Computed values

Task: estimate the r²SCAN+U result for NbMnO3 (P-1) (at 300 K).
Answer: 50% thermal conductivity accumulation frequency 67 cm^-1 and 90% thermal conductivity accumulation frequency 193 cm^-1